Computed values

* TaC (space group Fm-3m, No. 225), Au_Ta defect: PBEsol on r2SCAN geometries (remark: not checked against measurements) Au impurity formation energy, referenced to bulk Au and bulk Ta 6.92 eV
* W (space group Im-3m), P trapped at a vacancy, P next to 14 W, including the vacancy's formation, P taken from PH3 with release of H2: r2SCAN+rVV10 on rescaled r2SCAN geometries (remark: not checked against measurements) E_sol (no ZPE) 1.25 eV, solution energy with zero-point vibrational energy (ZPVE) evaluated at the r2SCAN level 1.04 eV
* carbon-doped oxide (SiCOH) with one CH3 per Si (amorphous Si₂₂C₂₂O₃₃H₆₆ model), one CO2 molecule, at one cell's lowest site, centred 1.25 Å from the nearest atom of the undisturbed glass, closest contact O to H 2.53 Å: r2SCAN on r2SCAN+rVV10 geometries (remark: not checked against measurements; the glass is a bond-switching model) incorporation energy relative to the isolated gas species (negative if bound) -0.12 eV
* low-density amorphous SiO₂ network, one NH3 molecule, at one cell's lowest site, centred 2.32 Å from the nearest atom of the undisturbed glass, closest contact H to O 1.94 Å: r2SCAN+rVV10 (remark: not checked against measurements; the glass is a bond-switching model) incorporation energy relative to the isolated gas species (negative if bound) -0.68 eV, zero-point vibrational energy (ZPVE) correction to the solution energy 0.17 eV
* one excess Cd atom in hydrogenated a-SiCN at 39 at.% H, charge +2, Fermi level at mid-gap, mean over cells' lowest sites: r2SCAN+rVV10 on r2SCAN geometries (remark: not checked against measurements; the glass is a bond-switching model; the glass settled further in some cells) E_sol (ref. bulk Cd) 3.39 eV, dissolution energy with respect to a free Cd atom 2.05 eV
* added Ru atom in a-La₂Si₂O₇, charge 0, mean over cells' lowest sites: DD-PBE0 on r2SCAN geometries (remark: not checked against measurements; a learned potential made the glass) dissolution energy with respect to a free Ru atom -1.90 eV
* molybdenum interstitial in amorphous SiOCN with 11% hydrogen, charge +2, Fermi level at mid-gap, mean over cells' lowest sites: PBEsol on r2SCAN geometries (remark: not checked against measurements; the glass is a bond-switching model; the glass settled further in some cells) E_sol (ref. bulk Mo) 6.00 eV, dissolution energy with respect to a free Mo atom -1.12 eV
* IrSi (space group Pnma, No. 62), H at a vacancy trap on the Si sublattice, H next to 2 Ir, including the vacancy's formation, H taken from H2 gas, removed Si referred to the pure element: RPBE on rescaled r2SCAN geometries (remark: not checked against measurements) E_sol (no ZPE) 2.88 eV, solution energy with zero-point vibrational energy (ZPVE) evaluated at the r2SCAN level 2.94 eV
* added Ru atom in a-Al₃O₃N, charge +1, Fermi level at mid-gap, mean over cells' lowest sites: HSE06 on r2SCAN geometries (remark: not checked against measurements; a learned potential made the glass) dissolution energy with respect to a free Ru atom -2.26 eV
* TiB₂ (space group P6/mmm, No. 191), Cu_Ti defect, rich limits set by the pure elements or spontaneous vacancies, ignoring other compounds: r2SCAN meta-GGA (remark: not checked against measurements; may not be converged with the cell's size) solution energy of Cu under Ti-rich conditions, relative to bulk Cu 5.15 eV, solution energy of Cu under B-rich conditions, relative to bulk Cu 1.79 eV
* BPSG oxide with atomic ratios B/Si = 3/14 and P/Si = 2/14 (simulation cell Si₂₈B₆P₄O₇₅), one Ar atom, at one cell's lowest site, centred 3.1 Å from the nearest atom of the undisturbed glass, closest contact Ar to O 3.19 Å: r2SCAN on r2SCAN+rVV10 geometries (remark: not checked against measurements; the glass is a bond-switching model) incorporation energy relative to the isolated gas species (negative if bound) -0.05 eV
* TiTaN2 (space group I41/amd), Ni on Ti's site, an ordered alloy: r2SCAN meta-GGA (remark: not checked against measurements) Ni impurity formation energy, referenced to bulk Ni and bulk Ti 3.31 eV
* copper interstitial in amorphous SiOCN with 11% hydrogen, charge +2, Fermi level at mid-gap, mean over cells' lowest sites: r2SCAN+rVV10 on r2SCAN geometries (remark: not checked against measurements; the glass is a bond-switching model) E_sol (ref. bulk Cu) 4.72 eV, dissolution energy with respect to a free Cu atom 0.58 eV
* AlMo₃ (space group Pm-3n, No. 223), Fᵢ defect, most stable site, F taken from F2 gas: r2SCAN+rVV10 on rescaled r2SCAN geometries (remark: not checked against measurements) E_sol (no ZPE) 1.02 eV, solution energy with zero-point vibrational energy (ZPVE) evaluated at the r2SCAN level 1.07 eV
* Si₄O₅N₂ glass, one triplet O2 molecule, at one cell's lowest site, centred 3.04 Å from the nearest atom of the undisturbed glass, closest contact O to O 3.00 Å: rev-vdW-DF2 on r2SCAN+rVV10 geometries (remark: not checked against measurements; a learned potential made the glass; the search can miss sites where the gas takes an electron or reacts) incorporation energy relative to the isolated gas species (negative if bound) -0.25 eV
* W₂C (space group P-31m, No. 162), Ni_C defect, the lowest of the inequivalent sites, rich limits set by the pure elements or spontaneous vacancies, ignoring other compounds: RPBE on r2SCAN geometries (remark: not checked against measurements) solution energy of Ni under W-rich conditions, relative to bulk Ni 3.41 eV, solution energy of Ni under C-rich conditions, relative to bulk Ni 3.51 eV
* an extra Ru atom in amorphous HfSiO4, charge +1, Fermi level at mid-gap, mean over cells' lowest sites: PBEsol on r2SCAN geometries (remark: not checked against measurements; a learned potential made the glass; this method may prefer other sites) E_sol (ref. bulk Ru) 3.94 eV, dissolution energy with respect to a free Ru atom -3.83 eV
* an extra Ba atom in hydrogenated amorphous silicon nitride (SiN:H) with 20% H, charge 0, mean over cells' lowest sites: PBEsol on r2SCAN geometries (remark: not checked against measurements; the glass is a bond-switching model) E_sol (ref. bulk Ba) -2.14 eV, dissolution energy with respect to a free Ba atom -4.26 eV
* WN (space group Pm-3m, No. 221), Liᵢ defect: PBEsol on r2SCAN geometries (remark: not checked against measurements) dissolution energy of Li, referenced to bulk Li -1.87 eV
* WSi₂ (space group I4/mmm, No. 139), In_W defect: RPBE on r2SCAN geometries (remark: not checked against measurements; may not be converged with the cell's size) In impurity formation energy, referenced to bulk In and bulk W 5.22 eV
* added Mg atom in a-MgAl₂O₄, charge 0, mean over cells' lowest sites: r2SCAN+rVV10 on r2SCAN geometries (remark: not checked against measurements; a learned potential made the glass; charge or spin leaves the guest in some cells) E_sol (ref. bulk Mg) 0.89 eV, dissolution energy with respect to a free Mg atom -0.92 eV
* amorphous SiO₂ with one OH group per six Si atoms (Si₃₆O₇₅H₆ model), one Xe atom, at one cell's lowest site, centred 2.97 Å from the nearest atom of the undisturbed glass, closest contact Xe to O 3.22 Å: r2SCAN+rVV10 (remark: not checked against measurements; the glass is a bond-switching model) incorporation energy relative to the isolated gas species (negative if bound) -0.12 eV, zero-point vibrational energy (ZPVE) correction to the solution energy 0.01 eV
* added Co atom in a-TiO₂, charge +2, Fermi level at mid-gap, mean over cells' lowest sites: r2SCAN+rVV10 on r2SCAN geometries (remark: not checked against measurements; a learned potential made the glass) E_sol (ref. bulk Co) -1.97 eV, dissolution energy with respect to a free Co atom -6.86 eV
* AlNi (space group Pm-3m, No. 221), Ru_Ni defect: PBEsol on r2SCAN geometries (remark: not checked against measurements) Ru impurity formation energy, referenced to bulk Ru and bulk Ni 0.12 eV
* added Ru atom in a-W₄N, relaxed from the largest voids, mean over sites: r2SCAN meta-GGA (remark: not checked against measurements; a learned potential made the glass) E_sol (ref. bulk Ru) 1.03 eV
* WC (space group P-6m2, No. 187), Mg_W defect: RPBE on r2SCAN geometries (remark: not checked against measurements; may not be converged with the cell's size) Mg impurity formation energy, referenced to bulk Mg and bulk W 3.94 eV
* Mo₂N (space group I4₁/amd, No. 141), Mn_N defect: RPBE on r2SCAN geometries (remark: not checked against measurements; the host's order may not be its lowest; the perfect host can distort, which makes this less sure; the ideal crystal is unstable in this method) solution energy of Mn relative to bulk Mn and N₂ 3.73 eV
* TiC (space group Fm-3m), interstitial B, most stable site, B next to 4 C and 4 Ti, B taken from B2H6 with release of H2: RPBE on rescaled r2SCAN geometries (remark: not checked against measurements) E_sol (no ZPE) 1.89 eV, solution energy with zero-point vibrational energy (ZPVE) evaluated at the r2SCAN level 1.59 eV
* added Ta atom in a-Ti₃₇Al₂₇C₃₆, relaxed from the largest voids, mean over sites: r2SCAN meta-GGA (remark: not checked against measurements; a learned potential made the glass) E_sol (ref. bulk Ta) -0.01 eV
* NiSi (space group Pnma), N trapped at a vacancy of Si, N next to 2 Si and 2 Ni, one Ni atom moved from its own site to a site of Si, including the vacancy's formation, N taken from N2 gas, removed Si referred to the pure element: PBEsol on rescaled r2SCAN geometries (remark: not checked against measurements) E_sol (no ZPE) 3.06 eV, solution energy with zero-point vibrational energy (ZPVE) evaluated at the r2SCAN level 3.11 eV
* Rh (space group Fm-3m, No. 225), N bound to a monovacancy, N next to 5 Rh, including the vacancy's formation, N taken from N2 gas: r2SCAN meta-GGA (remark: not checked against measurements) E_sol (no ZPE) 2.66 eV, solution energy E_sol including zero-point energy 2.68 eV
* added Sb atom in a-Al₂O₃, charge +4, Fermi level at mid-gap, mean over cells' lowest sites: HSE06 on r2SCAN geometries (remark: not checked against measurements; a learned potential made the glass; charge or spin leaves the guest in some cells; an electronic state is unsure) dissolution energy with respect to a free Sb atom 2.86 eV